With DFT (PBEsol), we obtain for BaCaSn2Zn2 (P-3m1, No. 164) (remark: doubtful: it relaxed to a cell whose proportions differ from the given one's by over 8%) an electronic density of states near the Fermi level (within about 0.4 eV) of 0.272 states/eV per atom.
Calculations on Y3NbO7 (C2221) with hybrid DFT (HSE06) yield a theoretical E_g of 4.41 eV.
Calculations on a neutral Sb vacancy (next to 10 Ti) in Ti10PdSb5 (C2) (32-atom cell) with BEEF-vdW yield an electronic density of states near the Fermi level (within about 0.4 eV) of 1.169 states/eV per atom.
Calculations on the (100) surface plane of terbium oxychloride (TbOCl) (P4/nmm, No. 129) (film thickness 3.9 Å) with MACE-MPA-0 (machine-learned potential) yield a surface energy σ of 0.36 J/m^2.
Calculations on the (010) surface plane of NbRbS3 (Cmc2_1, No. 36) (film thickness 18.2 Å) with TASK yield an EA of 4.49 eV.
Calculations on the (110) surface plane of S4SnV (Imma, No. 74) (film thickness 4.9 Å) with r2SCAN+rVV10 (remark: doubtful) yield an electron spin polarization in an energy window around E_F of 29.63 %.
Calculations on the (10-10) surface plane of AgSc6Zr2 (P-62m, No. 189) (film thickness 14.6 Å) with DFT (PBEsol) yield a theoretical E_g of 0.00 eV.
Calculations on a neutral Ti vacancy (VTi) in ordered Zr2.5Ti0.5Zn2 (P4/mmm, No. 123) (supercell size: 40 atoms, reference: pure elements) with vdW-DF (remark: doubtful: it includes the strain energy of another functional's geometry) yield an E_f of 1.42 eV.
With HISS, we obtain for the (100) surface plane of Ag4In5 (C2/m, No. 12) (film thickness 15.0 Å) (remark: doubtful: it includes the strain energy of another functional's geometry) a surface energy σ of 0.61 J/m^2.
Calculations on the (010) surface plane of Co4NiPt3 (Immm, No. 71) (film thickness 9.3 Å) with hybrid DFT (HSE06) yield a theoretical E_g of 0.00 eV.
Calculations on Ni2InGa2 (P-3m1) with mBEEF (remark: doubtful: it includes the strain energy of another functional's geometry) yield an enthalpy of formation of -0.34 eV atom⁻¹.
With DFT (PBEsol), we obtain for a neutral Cd vacancy (VCd) in a sheet of cadmium(II) iodide (CdI2) (36-atom supercell, I-rich conditions) an E_f of 1.25 eV.
With hybrid DFT (HSE06), we obtain for the (100) surface plane of F4KMoNaO2 (P4/nmm, No. 129) (film thickness 6.0 Å) a theoretical E_g of 4.22 eV.
Calculations on Ni substituting for Ru in Ru2B3 (P63/mmc) (1 in 16) with DFT (PBEsol) yield an energy of substitution of 1.39 eV.
With DFT (PBEsol), we obtain for GaAlS3 (R3c) a bulk modulus K of 101 GPa.
Calculations on Al2Mo4TaW (R-3m, No. 166) with EAM (force field) yield a Hill shear modulus of 74.37 GPa, a Hill-averaged Young's modulus of 195.7 GPa, an elastic stiffness c11 of 278.3 GPa, an elastic stiffness c12 of 127.9 GPa, an elastic stiffness c13 of 123.9 GPa and an elastic stiffness c33 of 282.4 GPa.
With DFT (r2SCAN), we obtain for the (100) surface plane of Ag3Te (I4/mmm, No. 139) (film thickness 10.7 Å) an electronic density of states near the Fermi level (within about 0.2 eV) of 0.155 states/eV per atom.
With r2SCAN+SOC, we obtain for ordered InP0.5Sb0.5 (P1, No. 1) a theoretical gap between the highest occupied and lowest unoccupied levels of 0.195 eV.
With TM, we obtain for the (110) surface of ScNi2Zn (P4/mmm) (11.0 Å film) an electronic density of states near the Fermi level (within about 0.2 eV) of 0.478 states/eV per atom.
With DFT (PBEsol), we obtain for a Zn substitutional on Ta (ZnTa) in alpha-tantalum hemicarbide (P-3m1, No. 164) (on 1 of 18 sublattice sites) an energy of substitution of 3.12 eV.
With PET-OMAD-S (machine-learned potential), we obtain for C6Hf5Nb4 (P1, No. 1) a bulk modulus K of 179 GPa.
Calculations on the (110) surface of Ti5TaCo4 (P4/mmm) (8.3 Å film) with DFT (r2SCAN) (remark: doubtful) yield an average nearest-neighbour interatomic distance of 2.508 Å, a vertical distance between the film's topmost and bottommost nuclei of 6.464 Å and a min. internuclear distance of 2.386 Å.
Calculations on AlZnZr2 (I4/mmm, No. 139) with DFT (r2SCAN) yield a unit-cell parameter a of 4.350 Å and a c-axis lattice parameter of 7.949 Å.
Calculations on the (100) surface plane of FePd6Zn5 (C2/m, No. 12) (film thickness 6.5 Å) with r2SCAN+rVV10 yield an electronic density of states near the Fermi level (within about 0.2 eV) of 0.419 states/eV per atom, an electron spin polarization in an energy window around E_F of -25.86 % and a largest on-site spin moment of 3.385 μB.
Calculations on the (11-20) surface plane of Br6KNaTe (P312, No. 149) (film thickness 11.0 Å) with HISS yield an IP of 7.22 eV.
With DFT (r2SCAN), we obtain for the (110) surface of Fe5Pt4Pd (P4/mmm) (7.6 Å film) an electronic density of states near the Fermi level (within about 0.2 eV) of 0.748 states/eV per atom, an electron spin polarization in an energy window around E_F of -66.06 % and a largest on-site spin moment of 3.484 μB.
With PBEsol+DMFT, we obtain for CrMo5N8W2 (P3m1, No. 156) a maximum PM-phase persistent d-shell moment of 0.721 μB and a largest instantaneous d-shell moment m_inst of 2.030 μB.
Calculations on an In substitutional on Ge (InGe) (next to 1 Ge and 3 Si) in GeSi4Sn (P3m1, No. 156) (on 1 of 6 sublattice sites) with hybrid DFT (HSE06) yield an energy of substitution of 0.66 eV.
With DFT (PBEsol), we obtain for a neutral Cu vacancy (VCu) in CuNb5Pt4 (P4/mmm, No. 123) (supercell size: 40 atoms, reference: pure elements) (remark: doubtful) an E_f of 2.31 eV.
Calculations on AgSO4 (I-4) with HSEsol yield an electronic density of states near the Fermi level (within about 0.2 eV) of 0.489 states/eV per atom.
Calculations on a neutral Na vacancy (VNa) in CaH6IrNa (F-43m, No. 216) (calculated in a cell of 72 atoms) with DFT (PBEsol) yield a total spin moment per cell of 1 μB and a largest on-site spin moment of 0.076 μB.
With SOGGA, we obtain for a W substitutional on U (WU) in Ba2MnO6U (Fm-3m, No. 225) (on 1 of 4 sublattice sites) a total spin moment per cell of 20 μB and a largest on-site spin moment of 4.108 μB.